Calculated properties

I-42d ZnGeP2(101) on I-42d CuGaS2(101), fit 2 by r²SCAN+rVV10 with dielectric-dependent hybrid r²SCAN band edges (remark: this method missed its lab check) -> valence band offset of ZnGeP2 with respect to CuGaS2 0.45 eV, conduction band offset of ZnGeP2 with respect to CuGaS2 0.04 eV